compound, symmetry, case, functional, result
Li2YScO4, P21/m, -, the RPA on formation and cohesion (on PBEsol's orbitals), RPA formation energy -3.18 eV/atom; RPA cohesive energy 5.70 eV/atom
SiBr₂Cl, C2/m, -, r²SCAN+D4, V/N 32.6 Å³ per atom
CoAlF6, Fm-3m, no spin, GGA-PBE, V/N 12.4 Å³ per atom
Mn₂Y₃As₂F₇, P4mm, -, r²SCAN+U, maximum magnetic moment on an individual atom 4.19 μ_B; saturation magnetic polarisation J_s 0.00 T; min(E_non-FM) − E_FM -331 meV per magnetic atom